Computed values

Fr<sub>2</sub>NiF<sub>5</sub> (P4/mmm); r2SCAN+U; formation energy: -2.52 eV atom⁻¹